DFT results

bare Cu(111), HfCl4 adsorbed on a full inhibitor layer of 3-hexyne (bound by hexyne → C6H9* + ½ H2; 2.7 per nm²), less one molecule per cell,, 1.48 nm² cell, gas at 10 Pa
functional: transition-state theory on rev-vdW-DF2//r2SCAN+rVV10
remark: not checked against measurements; with estimated vibrations
common logarithm of the fraction of sites occupied by the intact molecule at equilibrium at 250 °C, disregarding reactions: -3.6

α-quartz SiO2(10-10) with 7.6 vicinal silanols per nm², reaction O-H* + SiMe3(NMe2) → O-SiMe3* + HNMe2 (first ligand exchange), 1.31 nm² cell
functional: r2SCAN+rVV10
remark: the saddle covers only a later part of the step
zero-point correction to the activation barrier, from the start of the path: 0.06 eV
change in the transition-state energy on including ZPE, versus separated reactants: 0.03 eV

first transition state in the aqueous oxidation of the Si-Si bond of SiH2(OH)-SiH2BH3⁻ (a cluster model of boron-doped silicon) by H2O2, 3 further explicit waters, etchant at 1 mol/L, multistep oxidation; at this point: Si-O forms and 3 H transfers
functional: B3LYP-D4/C-PCM
distance between the central Si and the leaving Si: 2.363 Å
imaginary frequency magnitude: 567 cm⁻¹
d(Si–O) of the forming bond: 1.946 Å
forming bond–leaving group bond angle: 94 °

alpha-alumina, interstitial Ge, in the lowest form on its migration path
functional: HSE06
remark: not checked against measurements
relaxation volume of the defect with charge 0: 30.6 Å³

amorphous InGaZnO4 of low density (5.53 g/cm³), Ga atom (neighbours O at 1.87, 1.87 and 1.88 Å; H at 1.57 Å; nearest metal Zn at 2.94 Å; 1.57 Å from the defect) at an O vacancy holding one H (charge -1; as H on metal; the missing O was bonded to 2 In and 1 Ga; nearest metals In at 1.9 Å, Ga at 1.9 Å, In at 2.1 Å, Zn at 3.9 Å and Zn at 3.9 Å)
functional: HSE06 on r2SCAN geometries
remark: such values missed their lab check; a learned potential made the glass; metals trap two of the electrons, and in HSE06 such forms are almost never as stable as charge +1; the sign means little, as η is near 1
nuclear quadrupole coupling constant C_Q of ⁷¹Ga: -18.3 MHz
quadrupolar asymmetry: 0.98

free pair of neutral arsenic and strontium atoms, lowest electronic state found
functional: scalar-relativistic r2SCAN
HOMO energy at 2.2 Å: -3.66 eV
HOMO energy at 2.4 Å: -3.70 eV

free pair of neutral vanadium and zinc atoms, lowest electronic state found, relative to the separate atoms
functional: scalar-relativistic ωB97M-V
remark: not checked against measurements
pair potential V(r) at r = 2 Å: 1.432 eV
pair potential V(r) at r = 2.2 Å: 0.420 eV
pair potential V(r) at r = 2.4 Å: -0.006 eV

LuPd3 (space group Pm-3m)
functional: RPBE + Boltzmann transport with electron-phonon scattering
remark: the same calculation in r2SCAN missed its lab check on Hall coefficients for a constant mean free path
weak-field ordinary Hall coefficient at 295 K: 0.954 ×10⁻¹⁰ m³/C
lattice-scattering-limited Hall mobility at 295 K: 9.2 cm2/V·s

amorphous HfO2 between TiN(001) electrodes with 5.2 more O per nm², Hf atom (bonded to 5 O at 2.00 to 2.14 Å and 1 F at 2.06 Å; bonded to the added F; 3.1 Å into the amorphous HfO2 from the electrode's outer plane) at interstitial F (2.5 Å into the amorphous HfO2 from the electrode's outer plane) in a stack
functional: PBEsol ΔSCF on r2SCAN geometries
remark: atoms' shifts narrowly missed their lab check; one small model of the interface; the stack has a lower, rebuilt form; includes a wider rearrangement of the stack; atoms move off their sites; the oxide's binding energies are probably too high
Hf 4f binding energy relative to gas-phase HfF4 (solid referenced to the Fermi level, gas to the vacuum level): -8.92 eV

Hf-substituted hexagonal MoSi2(10-11) (one Mo site, 4.6 Å below the Si-terminated surface)
functional: RPBE on rescaled rev-vdW-DF2 geometries
remark: the same calculation in rev-vdW-DF2 missed its lab check on pure metals
E_sub (Hf replacing Mo, solid Hf and Mo as references): 0.32 eV

cubic yttrium oxide (space group Ia-3, cubic), substitutional Si on the O site
functional: DD-RSH-CAM
remark: the host's gap may be too wide
transition level (4+/5+) above Ev: 3.63 eV
transition level (4+/5+) below Ec: 3.45 eV
transition level (3+/4+) above Ev: 4.38 eV
transition level (3+/4+) below Ec: 2.70 eV
transition level (2-/0) above Ev: 5.94 eV
transition level (2-/0) below Ec: 1.14 eV

gas-phase reaction AlH2(CH3) → Al(CH3) + H2
functional: PBE0-D3(BJ)
remark: the same calculation in ωB97M-V missed its lab check on main-group barriers
enthalpy barrier at 298 K for one step: 267.1 kJ mol⁻¹
single-step activation entropy at 298 K and 1 bar: -9 J/(mol K)